Simulation summary

With r²SCAN, we obtain for the (20-21) surface of Sc2AsS (P63/mmc) a surface energy of 1.12 J/m2.

Calculations on Co5Ir3 (C2/c) with r²SCAN yield a formation energy of 0.03 eV/atom.